r²SCAN+D4 gives CsNaTe (100) (space group P4/nmm) (d_slab = 10.5 Å) an ionisation energy of 3.74 eV.
r2SCAN predicts that the (11-20) surface of MgPb2SSe2 (space group P3m1) (6.1 Å film) has an ionisation energy of 4.84 eV.